[MACE-MPA-0 (machine-learned potential)] InGa2B2P5 (R3m): G_VRH = 34.86 GPa, Young's modulus E in the Hill approximation = 91.93 GPa, c11 = 121.2 GPa, c12 = 55.67 GPa, c13 = 58.53 GPa, c33 = 187.4 GPa